crystal & space group & system & method & result \\
\hline
Sb2O6S & No. 15 & start: r²SCAN & GW (G0W0@r2SCAN) & calculated VBM–CBM gap 5.48 eV \\
InCaBr3 & No. 63 & - & G0W0@r2SCAN & calculated QP gap at the G0W0 level 4.94 eV \\